Computed values

Calculations on a BaNCOI(001) slab (space group Pnma) (5.9 Å slab) with HSE12s yield a theoretical min. direct gap of 5.285 eV.

Calculations on Al6N2P3As (space group Cm) with PET-OMat-S+D3(BJ) (machine-learned potential) yield a formation energy from the elements of -0.66 eV/atom.